DFT results

InGa7P8 in P3m1 was studied in LDA, where its formation enthalpy equals -0.37 eV per atom. NaK5Se3 in P-62m was studied in PET-OMat-S (machine-learned potential), where its formation enthalpy equals -0.94 eV per atom. Within PBEsol, Nb7HfN8 in Cmmm is found to have a formation enthalpy of -1.32 eV per atom. Within PET-MAD-S 1.6 (machine-learned potential), MgZnS2 in P4/mmm is found to have a formation enthalpy of -1.20 eV per atom.